DFT results

When YLuAl2O6 (space group P-3m1) (-2.4% biaxial strain in the (0001) plane) is calculated with MACE-MPA-0 (machine-learned potential), the strain energy per atom is 9.311 meV per atom and the average in-plane stress (tensile positive) is -5.471 GPa. When PtNi3Al4 (space group Pm) (+1% strain applied along the [010] axis) is calculated with SevenNet-0 (machine-learned potential), the strain energy per atom is 0.487 meV per atom and the uniaxial stress (tension positive) is 1.234 GPa. We ran DFT-PBEsol on vacancy-ordered double perovskite rubidium hexabromostannate(IV) (biaxial ε∥ = -1.5%, (110) plane) and found that its strain energy per atom is 1.335 meV per atom and its average in-plane stress (tensile positive) is -0.405 GPa. We ran MACE-MPA-0 (machine-learned potential) on a freestanding sheet of HfSnSe2Te2 (biaxial strain ε∥ = +1%) and found that its strain energy per atom is 1.721 meV per atom and its mean in-plane 2D stress (positive = tensile) is 0.583 N/m. We ran PET-OMat-S+D3(BJ) (machine-learned potential) on HfSnS4 (space group P-3m1) (+1% strain applied along the [11-20] axis) and found that its strain energy per atom is 0.912 meV per atom and its uniaxial stress (tension positive) is 1.288 GPa. We ran rigid-ion Morse (force field) on MgZnGeO4 (space group Imma) (+2% uniaxial strain along [100], other dimensions held) and found that its strain energy per atom is 4.141 meV per atom and its uniaxial stress (tension positive) is 6.272 GPa. When wurtzite gallium monophosphide (space group P6_3mc) (-1.6% strain applied along the [0001] axis) is calculated with GFN1-xTB (tight binding), the strain energy per atom is 2.472 meV per atom and the uniaxial stress (tension positive) is -2.198 GPa. We ran MACE-MPA-0 (machine-learned potential) on Cs4MgAs2Cl12 (space group R-3m) (+1% (10-10) biaxial strain, out-of-plane dimension fixed) and found that its strain energy per atom is 0.619 meV per atom and its average in-plane stress (tensile positive) is 0.300 GPa. When Ni5Al3 (space group Cmmm) (-3% (001) biaxial strain, out-of-plane dimension fixed) is calculated with DFT (LDA), the strain energy per atom is 30.83 meV per atom and the average in-plane stress (tensile positive) is -16.38 GPa. When Al3Ta3N8 (space group Pm) (biaxial ε∥ = -1.5%, (001) plane) is calculated with MACE-MPA-0 (machine-learned potential), the strain energy per atom is 3.782 meV per atom and the average in-plane stress (tensile positive) is -3.124 GPa. We ran MACE-MPA-0+D3(BJ) (machine-learned potential) on ordered WS0.25Se1.75 (space group Pm) (sheared by +2.4% between the [010] and [001] axes) and found that its strain energy per atom is 0.672 meV per atom and its shearing stress is 0.426 GPa. When ZrI4 (zirconium(IV) iodide) (space group P-43m) (biaxial ε∥ = -1%, (001) plane) is calculated with rev-vdW-DF2, the strain energy per atom is 0.412 meV per atom and the average in-plane stress (tensile positive) is -0.139 GPa. We ran DFT (LDA) on PbSiO3 (lead(II) metasilicate) (space group Pm-3m) (sheared by +4.5% between the [001] and [110] axes) and found that its strain energy per atom is 13.96 meV per atom and its shearing stress is 10.05 GPa. We ran DFT-PBEsol on ordered Ge0.8Si0.2 (space group Imma) (biaxial ε∥ = -1%, (010) plane) and found that its strain energy per atom is 2.393 meV per atom and its average in-plane stress (tensile positive) is -1.734 GPa. When ordered AlSb0.25P0.25As0.5 (space group Pm) (+1.5% strain applied along the [001] axis) is calculated with DFT-PBE, the strain energy per atom is 1.719 meV per atom and the uniaxial stress (tension positive) is 1.510 GPa. When InBAs2 (space group P-4m2) (+4.5% (001) biaxial strain, out-of-plane dimension fixed) is calculated with PET-OMAD-S (machine-learned potential), the strain energy per atom is 37.11 meV per atom and the average in-plane stress (tensile positive) is 6.173 GPa. When hcp elemental iron (+3% axial strain along [11-20] at fixed cross-section) is calculated with PET-OMAD-S (machine-learned potential), the strain energy per atom is 13.49 meV per atom and the uniaxial stress (tension positive) is 14.00 GPa. When ordered ZnSn0.5Si0.5O3 (space group R3) (biaxial ε∥ = +1.2%, (0001) plane) is calculated with PET-MAD-S 1.6 (machine-learned potential), the strain energy per atom is 4.111 meV per atom and the average in-plane stress (tensile positive) is 5.365 GPa. When HfZrTi2O8 (space group Cm) (-1% uniaxial strain along [010]) is calculated with DFT-r2SCAN, the strain energy per atom is 0.906 meV per atom and the uniaxial stress (tension positive) is -2.174 GPa. We ran revPBE on ordered In0.5Al0.5Bi (space group P-4m2) (+2.4% (001) biaxial strain, out-of-plane dimension fixed) and found that its strain energy per atom is 8.663 meV per atom and its average in-plane stress (tensile positive) is 1.569 GPa. When FePd (iron palladium) (space group P6_3/mmc) (sheared by +1.8% between the [1-100] and [0001] axes) is calculated with PET-OMat-S (machine-learned potential), the strain energy per atom is 0.941 meV per atom and the shearing stress is 1.189 GPa. We ran DFT-r2SCAN on ordered InP0.5As0.25Sb0.25 (space group Pm) (-0.75% strain applied along the [001] axis) and found that its strain energy per atom is 0.401 meV per atom and its uniaxial stress (tension positive) is -0.585 GPa. When In3GaSe3S (space group P3m1) (+1% biaxial strain in the (0001) plane) is calculated with PET-OMAD-S+D3(BJ) (machine-learned potential), the strain energy per atom is 1.435 meV per atom and the average in-plane stress (tensile positive) is 0.885 GPa. We ran PBE+D3 on ordered Sn0.5Ge0.25Si0.25 (space group P-4m2) (biaxial ε∥ = -0.5%, (001) plane) and found that its strain energy per atom is 0.382 meV per atom and its average in-plane stress (tensile positive) is -0.441 GPa. We ran DFT-PBEsol on Tl2Cu2SnS4 (space group Ibam) (-1.2% biaxial strain in the (100) plane) and found that its strain energy per atom is 0.888 meV per atom and its average in-plane stress (tensile positive) is -0.476 GPa. When TaNbN2 (space group C2) (-1.2% uniaxial strain along [100]) is calculated with revTPSS, the strain energy per atom is 3.233 meV per atom and the uniaxial stress (tension positive) is -7.784 GPa. We ran PET-OMat-S (machine-learned potential) on Ni4Hg3Sn3 (space group P2/m) (biaxial ε∥ = +1.5%, (001) plane) and found that its strain energy per atom is 3.305 meV per atom and its average in-plane stress (tensile positive) is 1.884 GPa. When chalcopyrite silver aluminum diselenide (space group I-42d) (biaxial ε∥ = -1.5%, (110) plane) is calculated with DFT-PBE, the strain energy per atom is 3.027 meV per atom and the average in-plane stress (tensile positive) is -1.260 GPa. When In5GaN6 (space group P3m1) (-1.5% biaxial strain in the (0001) plane) is calculated with GFN1-xTB (tight binding), the strain energy per atom is 3.294 meV per atom and the average in-plane stress (tensile positive) is -2.150 GPa. When ordered Mg0.5Cd0.5SnO3 (space group R3) (biaxial ε∥ = -1.5%, (11-20) plane) is calculated with SevenNet-l3i5+D3(BJ) (machine-learned potential), the strain energy per atom is 3.907 meV per atom and the average in-plane stress (tensile positive) is -3.462 GPa. When demicheleite-(Br) (BiSBr) (space group Pnma) (+2.25% uniaxial strain along [010]) is calculated with PET-OMat-S+D3(BJ) (machine-learned potential), the strain energy per atom is 1.890 meV per atom and the uniaxial stress (tension positive) is 0.975 GPa. When delta-MoN (space group P63mc) (-3% uniaxial strain along [0001]) is calculated with DFT-r2SCAN (remark: doubtful), the strain energy per atom is 17.38 meV per atom.